Computed values

Within HSE, ZnIn3AsTe4 (P1) is found to have a K0 of 29 GPa.